Within HSE06 ΔSCF on r²SCAN geometries, Sn on In's site next to Zn on Ga's site in InGaZnO4 [P2/m] (Ga and Zn ordered in rows, charge 0, on the In site with 6 O at 2.17 to 2.23 Å, atom: O with 1 Zn at 2.07 Å, 1 Sn at 2.09 Å and 2 In at 2.21 Å, 2.1 Å from the defect) (remark: such values missed their lab check) is found to have an oxygen 1s core-electron binding energy minus its value at the same site in the defect-free lattice of 0.09 eV and an O 1s core-level binding energy shift relative to the average over O sites in the perfect crystal of -0.01 eV.